Computed values

## C10H20MgO12 [P-1], at 0.5 GPa
optB88-vdW results
conduction-band effective mass: 2.04 m0

## Ga<sub>2</sub>Se<sub>2</sub>Te [I4<sub>1</sub>md, no. 109], (001) biaxial strain, ε = +1.5%
r2SCAN results
conduction-band effective mass: 0.43 m0

## Tl<sub>2</sub>InBr<sub>4</sub>Cl [I4mm, no. 107]
LDA results
conduction-band effective mass: 0.56 m0

## Li2ZnBr2I2 [P1], -1% uniaxial strain along [010]
r2SCAN results
conduction-band effective mass: 0.42 m0